{"compound": "monoclinic zirconia", "space_group": "P2_1/c, #14", "system": "pair made of substitutional Ti on the Zr site and the F interstitial (Ti(Zr)–F(i)), charge -2, spin 1/2, about C1 symmetry, nucleus: O with 3 Zr at 2.13 to 2.20 Å and 1 Ti at 2.30 Å, 2.3 Å from the atom with the most spin", "method": "DD-PBE0 on HSE06 geometries", "isotropic hyperfine interaction with the oxygen-17 nucleus [MHz]": -1.91, "electron–nuclear dipolar coupling constant T for ¹⁷O (A∥ = A_iso + 2T) [MHz]": -1.57, "¹⁷O quadrupolar coupling constant C_Q [MHz]": 0.65, "local spin population from Voronoi analysis [electrons]": 0.011}
{"compound": "dicobalt hexacarbonyl tert-butylacetylene adsorbed on bare Si(100), with buckled dimers (p(2×2))", "system": "coverage 0.42 per nm², intact", "method": "r²SCAN+rVV10", "remark": "partly dissociated, with a bond stretched by over 18%", "largest-magnitude change in Co-Co bond length on adsorption (signed) [Å]": 0.186, "largest-magnitude change in C-C bond length on adsorption (signed) [Å]": 0.060}
{"compound": "dimerized Ge(100)-(2×1) with one terminal Ge-H bond per dimer atom", "system": "etch step (*Ge)2Ge(OH)2 + H2O(g) → (*Ge)Ge(OH)3 + *GeH (H2O breaking the Ge-Ge back bond; once the site has reacted with 1 H2O), 1.28 nm² cell", "method": "HSE06-D3(BJ)//r²SCAN+rVV10 with a ωB97M-V cluster correction", "remark": "r2SCAN+rVV10 missed its lab check on barriers", "E_a (from the adsorbed state) [eV]": 1.73, "transition state energy E_TS referenced to the free reactants [eV]": 1.27, "reverse activation barrier [eV]": 1.11}
{"compound": "reaction 2 Ni(iPr-dad)2(g) + SiCl4(g) → Ni2Si(s) + 2 iPr-dad(g) + 6 C2H4(g) + 4 HCN(g) + 4 HCl(g)", "system": "iPr-dad: 1,4-diisopropyl-1,4-diazabutadiene", "method": "rev-vdW-DF2", "remark": "this method missed its lab check, putting depositions too far uphill", "reaction energy (electronic) [eV]": 13.38, "Gibbs free energy change at 200 °C for gaseous reactants and products each at 1 bar [eV]": 1.70, "Gibbs free energy change at 300 °C for gaseous reactants and products each at 1 bar [eV]": -0.46, "Gibbs free energy change at 400 °C for gaseous reactants and products each at 1 bar [eV]": -2.60}
{"compound": "an adatom of Fe on free-standing monolayer 2H-MoSe2", "method": "DFT-HSE06", "remark": "such values missed their lab check", "E(+1/0) - E_VBM [eV]": 1.22, "E_CBM - E(+1/0) [eV]": 0.75, "(+1/0) charge transition level relative to the vacuum level [eV]": -4.50}
{"compound": "α-cristobalite SiO2(101) with 4.9 single silanols per nm²", "system": "etch step (*O)3SiF + HF(g) → (*O)2SiF2 + *OH (HF breaking the Si-O back bond; biaxially strained by -4%), 1.50 nm² cell", "method": "r²SCAN+rVV10", "Δμ_z per cell (surface with adsorbed products − initial surface, z pointing out of the surface) [e Å]": -0.11}
{"compound": "clean (110) surface of tungsten", "system": "C atom (in C5H13O2Si; bonded to 2 H and 2 C) of reacted Si(nPr)(OMe)3 (split into C5H13O2Si (on W) and CH3O (on W)), coverage 0.67 per nm²", "method": "r²SCAN on r²SCAN+rVV10 geometries", "remark": "other products may be lower", "initial-state Bader charge of C (no core hole) [e]": 0.05}
{"compound": "short-circuited W(110)/Hf0.5Zr0.5O2(001)/W(110) capacitor with a polar Pca2_1 film", "system": "8 cation planes thick, ordered alloy, bcc W strained to fit the film, abrupt single-domain model, polarization counted from cubic fluorite", "method": "PBEsol on r²SCAN+rVV10 geometries", "remark": "the same calculation in r2SCAN+rVV10 missed its lab check; includes any change in the interface's bonding", "change in electron Schottky barrier height on polarization reversal (P away from minus toward the electrode) [eV]": -0.44}
{"compound": "a-In-Ga-O (cation ratio In:Ga = 1:5)", "system": "O atom (of a hydroxyl; neighbours Ga at 1.95 Å (which has 5 O), In at 2.20 Å (6 O); H at 0.969 Å; 0.97 Å from the defect) at interstitial H (charge -1; as a hydroxyl; nearest metals Ga at 2.5 Å, In at 2.7 Å, Ga at 2.7 Å, Ga at 2.9 Å and Ga at 2.9 Å)", "method": "r²SCAN ΔSCF", "remark": "a learned potential made the glass; metals trap two of the electrons, and in HSE06 such forms are almost never as stable as charge +1; without the cell's charged background, about 0.2 eV higher per unit of positive charge", "ΔE_B(O 1s) with respect to the pristine-film O average [eV]": 0.79}
{"compound": "zinc oxide (ZnO)", "system": "substitutional P on the O site (PO), net spin 0 μB at charge +3 and 1 μB at charge +2, in a metastable form at charge +3", "method": "HISS", "remark": "the same atoms are lower as another defect; a lower electronic state was found; it has rearranged away from the named sites; one charge is never the lowest (negative U); one vibration describes it poorly; from an extrapolated curve; such barriers missed their lab check, and real ones can be far lower", "classical barrier for electron capture at charge state +3 (configuration-coordinate diagram) [eV]": 0.73, "Marcus barrier for conduction-band electron capture by the +3 charge state [eV]": 0.21, "non-radiative hole-capture barrier by Marcus theory, starting from charge state +2 [eV]": 0.00}
{"compound": "interstitial H near the pseudomorphic Al0.25Ga0.75As/GaAs(001) interface", "system": "0.1 Å into the GaAs from interface 1, bonded to 1 As + 1 Ga at charge +1, bonded to 1 Ga at charge -1", "method": "DFT-r2SCAN", "remark": "one site in one model; the same calculation in HSE06 missed its lab check", "trap energy E_T − E_V for the +1/-1 transition, with respect to the GaAs valence band [eV]": 0.59}
{"compound": "surface-hydroxylated m-HfO2(-111) (2.3 OH_t and 2.3 OH_br per nm²)", "system": "C atom (in C8H18HfO2; bonded to 3 H and C; one of 6 alike) of the adsorbed product of the step O-H* + O-Hf(OtBu)3* → (O)2Hf(OtBu)2* + tBuOH (earlier: Hf(OtBu)4 binds at O-H and loses OtBu as tBuOH), coverage 0.76 per nm²", "method": "HSE06 ΔSCF on r²SCAN+rVV10 geometries", "remark": "its lab check passed, but had no case like this; the product may have lower forms", "BE(C 1s) relative to E_vac of the surface prior to adsorption (single-line experimental calibration) [eV]": 289.69}
{"compound": "(V_O + F) near the interface of GaN(0001) with overlying Al2O3", "system": "1.1 Å into the amorphous Al2O3 from interface 1, the Ga face, (0001), of GaN against Al2O3", "method": "DFT-r2SCAN", "remark": "one site in one model; one charge is only metastable; includes a wider rearrangement of the stack; the same calculation in HSE06 missed its lab check", "trap energy E_T − E_V for the +1/0 transition, with respect to the GaN valence band [eV]": 2.79}
{"compound": "C dangling bond (backed by three Si, a C adatom over a second-layer C) with N in place of the C near the interface of SiO2 on the polar faces of 4H-SiC", "system": "0.4 Å into the amorphous SiO2 from interface 1, the Si face, (0001), of 4H-SiC against SiO2", "method": "HISS", "remark": "one site in one model; a metastable level in HSE06; includes a wider rearrangement of the stack; the carrier is trapped on other atoms nearby; the same calculation in HSE06 missed its lab check", "thermodynamic transition level ε(0/-1) relative to the 4H-SiC valence band maximum [eV]": 2.39}
{"compound": "decomposition of CH3OH* into CH2OH* and H* over Rh(111) with MeCp preadsorbed at 1.9 × 10¹⁴ cm⁻²", "system": "1.57 nm² cell", "method": "harmonic transition-state theory on RPBE//rev-vdW-DF2", "decadic logarithm of the forward rate coefficient in s⁻¹ at 200 °C": 3.5, "decadic logarithm of the forward rate coefficient in s⁻¹ at 300 °C": 4.9, "decadic logarithm of the forward rate coefficient in s⁻¹ at 400 °C": 5.9, "log10 k_b (s⁻¹ per site, unit coverages) at 300 °C": 8.7}
{"compound": "cubic cobalt (Co)", "space_group": "Fm-3m, #225", "system": "He interstitial (He(i)), ferromagnetic, under 1 bar of He, if no compound forms", "method": "r²SCAN on rescaled RPBE geometries", "remark": "not checked against measurements; this functional tends to overestimate metals' moments", "log10 of the equilibrium concentration of dissolved He in atoms per host atom at 100 °C": -74.2, "log10 of the equilibrium concentration of dissolved He in atoms per host atom at 400 °C": -43.7, "log10 of the equilibrium concentration of dissolved He in atoms per host atom at 800 °C": -29.6}
{"compound": "stibnite Sb2S3", "space_group": "Pnma", "system": "interstitial O", "method": "DFT-HSE06", "remark": "a lower state may be missing; a further charge may be stable; this method missed its lab check", "max. stable charge state q [e]": 4, "q_min (lowest stable charge state) [e]": -2}
{"compound": "CdSe:In (wurtzite, P6₃mc) with In replacing 2.78% of the Cd atoms (4.9×10²⁰ cm⁻³)", "system": "periodic array of neutral dopants, at the undoped r2SCAN+rVV10 lattice, no spin-orbit coupling", "method": "DFT-r2SCAN", "remark": "not checked against measurements", "Fermi level relative to the conduction band minimum of the undoped host at the same electron concentration with a jellium background [eV]": 1.100}
{"compound": "reaction MoO2(acac)2* + O* → MoO2(CH3C(O)CHC(CH2)O)(acac)* + OH* on Mo(321)", "system": "acac: acetylacetonate", "method": "harmonic transition-state theory on optB88-vdW//rev-vdW-DF2", "remark": "the same calculation in rev-vdW-DF2 missed its lab check on barriers; the barrier may be far too high, as the path may not begin at the reactant's lowest pose", "log10(k_f/s⁻¹) at 200 °C, per site at unit coverages": -3.2, "log10(k_f/s⁻¹) at 300 °C, per site at unit coverages": -0.7, "log10(k_f/s⁻¹) at 400 °C, per site at unit coverages": 1.1, "log10 k_b (s⁻¹ per site, unit coverages) at 300 °C": -3.8}
{"compound": "bare TiN(100)", "system": "N atom (bonded to 2 C and Sn; N-C 1.44 Å, N-Sn 2.02 Å) of intact adsorbed Sn(NMe2)4, coverage 0.86 per nm²", "method": "RPBE ΔSCF on r²SCAN+rVV10 geometries", "remark": "its lab check passed, but had no case like this; at best metastable, as a reacted form is lower; the hole is probably overscreened in this small cell; a charge-transfer final state, so the main line may lie higher", "E_B(N 1s) (E_F = 0, calibrated to one experimental line) [eV]": 399.41, "ΔBE(N 1s) vs. the substrate peak [eV]": 2.20}
{"compound": "amorphous MgSiO3", "system": "reaction Si-O + H2 → Si-H + H-O of one molecule with one Si-O bond, at one 1.62 Å bond picked for a low product, with the attacked Si bonded to 4 O, and the leaving O to 1 Si and 2 Mg at angles of 91° and 170° to the bond, at the transition state", "method": "r²SCAN+rVV10", "remark": "a learned potential made the glass; other bonds change too", "imaginary frequency (rest of the glass fixed) [cm⁻¹]": 1035, "r(Si_attacked–O_leaving) [Å]": 1.92, "Si–H distance (attacked atom to the molecule's attacking atom) [Å]": 1.70, "d(H_attacking–H_transferred) [Å]": 1.07, "distance between the leaving O and the transferred H [Å]": 1.16}
{"compound": "the reaction Al(CH3)2Cl* → Al(CH3)Cl* + CH3* on Al/Ir-terminated IrAl(110) precovered with 15.6 Ir per nm²", "system": "1.02 nm² cell", "method": "harmonic transition-state theory on rev-vdW-DF2", "remark": "this method missed its lab check on clean surfaces' barriers; may be too fast, as any rise to the separated fragments isn't counted; further bonds break past the saddle", "log10 of the reactive sticking coefficient at 300 °C": 0.0}
{"compound": "polar orthorhombic (Pca21) ZrO2 with Sc on 12.5% of the cation sites and compensating vacancies on 3.12% of the O sites", "system": "(001) film at 0% biaxial strain, one quasi-random Zr28Sc4O62 cell, uniform polarization reversal through the tetragonal structure", "method": "DFT-PBEsol", "remark": "the same calculation in r2SCAN+rVV10 missed its lab check; real films switch at far lower fields", "forward-switching intrinsic E_c, from the steepest gradient of the energy–polarization path [MV/cm]": 4.6, "theoretical intrinsic coercivity from the steepest slope of the polarization-reversal path, backward [MV/cm]": 3.9}
{"compound": "clean (110)-oriented GaAs surface", "system": "surface Ga atom (bonded to 2 As, and to F and N of the adsorbate; 0.2 Å below the adsorbate-free surface's top heavy atom) beside reacted NF3 (split into FN (on As and Ga) and 2 × F (on Ga)), coverage 0.74 per nm²", "method": "PBEsol ΔSCF on r²SCAN+rVV10 geometries", "remark": "its lab check passed, but had no case like this; its calibration, in a metal, may not carry over; other products may be lower", "BE(Ga 2p3/2) relative to E_vac of the surface prior to adsorption (single-line experimental calibration) [eV]": 1121.57}